ordered WS1.75Se0.25 (P3m1, No. 156), +1.6% uniaxial strain along [1-100]
functional: PBE+D3(BJ)
volume: 17.9 A^3/atom